Simulation summary

At the r2SCAN+rVV10 level, a NaCl-type LiI (100)/cubic ErNiSb (110) junction shows a work per unit area to separate the interface into two free surfaces of 0.888 J m-2, a closest atomic contact across the interface of 2.64 Å and an interface dipole potential of -1.58 eV.

According to r2SCAN+rVV10, a trigonal SrMg2As2 (10-11)/tetragonal K2PdCl4 (201) junction has a work per unit area to separate the interface into two free surfaces of 0.301 J m-2, a closest atomic contact across the interface of 2.48 Å and an interface dipole potential of -0.210 eV.